tetragonal K$_{2}$TlPO$_{4}$ (I-42m)
functional: r²SCAN
volume: 18 Å3/atom

orthorhombic Cs$_{4}$Mg$_{2}$Cd$_{2}$Sb$_{3}$As (Fmm2)
functional: r²SCAN
volume: 36 Å3/atom

monoclinic FeMoCo$_{16}$ (C2/m)
functional: GGA-PBEsol
volume: 11 Å3/atom

tetragonal Pt$_{3}$Ge (I4/mcm)
functional: PET-OMat-S (machine-learned potential)
volume: 16 Å3/atom

Sr2ScBiO6 (R-3)
functional: SevenNet-l3i5+D3(BJ) (machine-learned potential)
volume: 14 Å3/atom

orthorhombic Pb$_{5}$Se$_{3}$Te$_{2}$ (Immm)
functional: PET-OMat-S (machine-learned potential)
volume: 32 Å3/atom

La3RhAl3Sn2 (P-62m)
functional: GGA-PBEsol
volume: 24 Å3/atom

tetragonal Rh$_{2}$NiPtGe$_{2}$ (P-4m2)
functional: vdW-DF2
volume: 17 Å3/atom